Al2GeO6Zn (space group R3), on the lattice of ZnAl2SnO6 by r2SCAN → ⟨d_NN⟩ 1.917 Å, avg. NN distance at the Ge site (6 neighbors) 1.937 Å
V-Zn-Fe compound V2Zn5Fe (space group C222), on the lattice of V2AlZn5 by r2SCAN → ⟨d_NN⟩ 2.649 Å, avg. NN distance at the Fe site (12 neighbors) 2.739 Å
NO2SrTa (space group P4mm), on the lattice of BaTaNO2 by HSE06 → ⟨d_NN⟩ 2.096 Å, avg. NN distance at the Sr site (12 neighbors) 2.945 Å
copper aluminum gallium oxide (CuAlGaO4) (space group Imma) by r2SCAN → ⟨d_NN⟩ 1.924 Å, a 5.832 Å, b lattice parameter 5.989 Å, unit-cell edge length c 7.837 Å, average distance from Al to its 6 nearest neighbors 1.918 Å, average distance from Ga to its 6 nearest neighbors 1.982 Å
AsLaSSr (space group R3m), +5.4% shear strain between [11-20] and [0001] by r2SCAN → ⟨d_NN⟩ 2.981 Å, smallest first-neighbour distance of lanthanum 2.964 Å, d_max from La to its first coordination shell 3.135 Å
Ti-Ru-Rh-Al compound TiRu2RhAl2 (space group Cmmm), +2.4% uniaxial strain along [010], other dimensions held by r2SCAN → ⟨d_NN⟩ 2.621 Å, smallest first-neighbour distance of ruthenium 2.620 Å, d_max from Ru to its first coordination shell 2.630 Å
aluminum thiophosphate (space group I-4), -3% biaxial strain in the (001) plane, other dimensions held by r2SCAN → ⟨d_NN⟩ 2.077 Å, smallest first-neighbour distance of phosphorus 2.041 Å, d_max from P to its first coordination shell 2.041 Å
titanium vanadium carbide (Ti4VC4) (space group I4/m), on the lattice of Ti4HfC4 by r2SCAN → ⟨d_NN⟩ 2.074 Å, avg. NN distance at the V site (4 neighbors) 2.140 Å
FI2KSn (space group P2_1/m), +3% biaxial strain in the (001) plane, other dimensions held by r2SCAN+D3(BJ) → ⟨d_NN⟩ 2.659 Å, smallest first-neighbour distance of iodine 3.180 Å, d_max from I to its first coordination shell 3.214 Å
Y-Fe-Ru-Ni compound Y4FeRuNi2 (space group I4/mmm), -2.25% biaxial strain in the (110) plane, other dimensions held by r2SCAN → ⟨d_NN⟩ 2.866 Å, smallest first-neighbour distance of iron 2.867 Å, d_max from Fe to its first coordination shell 2.867 Å
GeSi3 (space group P3m1), +2.4% biaxial strain in the (0001) plane, other dimensions held by r2SCAN → ⟨d_NN⟩ 2.400 Å, smallest first-neighbour distance of germanium 2.426 Å, d_max from Ge to its first coordination shell 2.434 Å
AlGa3N2P2 (space group Cm), +1.5% uniaxial strain along [010], other dimensions held by r2SCAN → ⟨d_NN⟩ 2.066 Å, smallest first-neighbour distance of gallium 1.973 Å, d_max from Ga to its first coordination shell 2.327 Å
MoAu3 (space group R-3m), on the lattice of MoPd3 by r2SCAN → ⟨d_NN⟩ 2.743 Å, avg. NN distance at the Au site (12 neighbors) 2.773 Å
stannite copper zinc germanium selenide, on the lattice of Cu2ZnSnSe4 by r2SCAN → ⟨d_NN⟩ 2.455 Å, avg. NN distance at the Ge site (4 neighbors) 2.453 Å
Co-Ni-Cu-Sn compound CoNiCuSn2 (space group P3m1), +2% biaxial strain in the (11-20) plane, other dimensions held by r2SCAN → ⟨d_NN⟩ 2.547 Å, smallest first-neighbour distance of copper 2.610 Å, d_max from Cu to its first coordination shell 2.970 Å
Sr4N2Se (space group Cmcm), on the lattice of Ca4N2Se by r2SCAN → ⟨d_NN⟩ 2.491 Å, average first-shell bond length around the Sr site 2.505 Å
indium aluminum arsenide (In4AlAs5) (space group I-4m2), on the lattice of In4AlP5 by r2SCAN → ⟨d_NN⟩ 2.505 Å, avg. NN distance at the As site (4 neighbors) 2.520 Å
PtS4Se2Te2Ti3 (space group P1), on the lattice of Sn3PtS4Se2Te2 by rVV10 → ⟨d_NN⟩ 2.463 Å
Be4OSe3 (space group P-43m), on the lattice of Be4S3O by r2SCAN → ⟨d_NN⟩ 1.850 Å, avg. NN distance at the Se site (4 neighbors) 2.118 Å
L12 Pt3Zn (space group Pm-3m) by r2SCAN → ⟨d_NN⟩ 2.754 Å, a 3.895 Å, avg. NN distance at the Zn site (12 neighbors) 2.754 Å; vs measured: a = 3.893 Å (AuCu3 I type (L1_2))
CdHgSTe (space group Cm), +1.2% shear strain between [010] and [001] by r2SCAN → ⟨d_NN⟩ 2.620 Å, smallest first-neighbour distance of sulfur 2.530 Å, d_max from S to its first coordination shell 2.640 Å
PbCd3Se2Te2 (space group Cm), on the lattice of PbGe3Se2Te2 by PBEsol → ⟨d_NN⟩ 2.895 Å, average first-shell bond length around the Cd site 2.905 Å
L21 GeRu2Ti, +1.8% shear strain between [110] and [001] by r2SCAN → ⟨d_NN⟩ 2.592 Å, smallest first-neighbour distance of titanium 2.594 Å, d_max from Ti to its first coordination shell 2.636 Å
cesium gold zirconium fluoride (CsAuZrF6) (space group C2), on the lattice of CsInZrF6 by PBEsol → ⟨d_NN⟩ 2.169 Å, avg. NN distance at the Au site (6 neighbors) 2.643 Å